Q: What does r²SCAN+rVV10 give for Pt2SnVSe6 [P1]?
A: The ρ_calc is 8.01 g/cm^3, the ΔE vs. competing phases is 162 meV atom⁻¹, the cohesive energy E_c is 4.15 eV atom⁻¹ and the density of states at the Fermi level is 0.38 per eV per atom.

Q: What does r²SCAN+rVV10 give for hexagonal SrSi2 [P63mc]?
A: The ρ_calc is 3.08 g/cm^3, the ΔE vs. competing phases is 143 meV atom⁻¹ and the cohesive energy E_c is 4.16 eV atom⁻¹.
In the lab, SrSi2 (phase not stated) shows a density of 3.35 g/cm³ (cubic).

Q: What does r²SCAN+rVV10 give for FeIn2Te4 [Cm]?
A: The ρ_calc is 5.63 g/cm^3, the ΔE vs. competing phases is 56 meV atom⁻¹ and the cohesive energy E_c is 3.16 eV atom⁻¹.

Q: What does DFT (PBEsol) give for ThCr2Ge2 [I4/mmm]?
A: The ρ_calc is 9.00 g/cm^3, the ΔE vs. competing phases is 74 meV atom⁻¹ and the density of states at the Fermi level is 0.64 per eV per atom.

Task: estimate the DFT (r2SCAN) result for rhombohedral CaMgO2 [R-3m].
Answer: ρ_calc 3.48 g/cm^3, ΔE vs. competing phases 93 meV atom⁻¹ and cohesive energy E_c 5.37 eV atom⁻¹

Q: What does DFT (r2SCAN) give for Rh2VIn [Fm-3m]?
A: The ρ_calc is 10.08 g/cm^3, the ΔE vs. competing phases is 73 meV atom⁻¹, the cohesive energy E_c is 4.89 eV atom⁻¹ and the density of states at the Fermi level is 0.67 per eV per atom.

Q: What does DFT (r2SCAN) give for monoclinic Hf3O5 [P21/m]?
A: The ρ_calc is 10.38 g/cm^3, the cohesive energy E_c is 7.67 eV atom⁻¹ and the density of states at the Fermi level is 0.072 per eV per atom.

Q: What does DFT (r2SCAN) give for A-Gd2O3?
A: The ρ_calc is 8.48 g/cm^3 and the cohesive energy E_c is 7.00 eV atom⁻¹.
Measurements on Gd2O3 (Ia-3) find a density of 7630 kg/m³.

Task: estimate the r²SCAN+U+rVV10 result for monoclinic TiCF7 [P21].
Answer: ρ_calc 2.98 g/cm^3 and ΔE vs. competing phases 30 meV atom⁻¹

Task: estimate the DFT (r2SCAN) result for Sr3SnO4 [R3m].
Answer: ρ_calc 5.36 g/cm^3 and cohesive energy E_c 5.09 eV atom⁻¹

Task: estimate the r²SCAN+rVV10 result for monoclinic CoCu2GeAs3 [P21/c].
Answer: ρ_calc 7.39 g/cm^3, ΔE vs. competing phases 90 meV atom⁻¹, cohesive energy E_c 3.87 eV atom⁻¹ and density of states at the Fermi level 0.25 per eV per atom

Task: estimate the DFT (r2SCAN) result for rhombohedral V3Tc3MnRu [R-3m].
Answer: ρ_calc 9.26 g/cm^3, ΔE vs. competing phases 27 meV atom⁻¹, cohesive energy E_c 5.63 eV atom⁻¹ and density of states at the Fermi level 0.47 per eV per atom

Task: estimate the DFT (r2SCAN) result for Ca3Ti3Cu4 [Amm2].
Answer: ρ_calc 3.92 g/cm^3, ΔE vs. competing phases 79 meV atom⁻¹, cohesive energy E_c 3.62 eV atom⁻¹ and density of states at the Fermi level 0.85 per eV per atom

Task: estimate the r²SCAN+rVV10 result for orthorhombic Cr2InAs3 [Immm].
Answer: ρ_calc 6.48 g/cm^3, ΔE vs. competing phases 228 meV atom⁻¹, cohesive energy E_c 3.39 eV atom⁻¹ and density of states at the Fermi level 0.34 per eV per atom

Task: estimate the DFT (r2SCAN) result for Hg2CdO2 [C2/m].
Answer: ρ_calc 10.53 g/cm^3 and cohesive energy E_c 2.20 eV atom⁻¹

Q: What does DFT (r2SCAN) give for tetragonal Li4CoFeS4 [I-4]?
A: The ρ_calc is 2.69 g/cm^3, the ΔE vs. competing phases is 100 meV atom⁻¹ and the cohesive energy E_c is 3.78 eV atom⁻¹.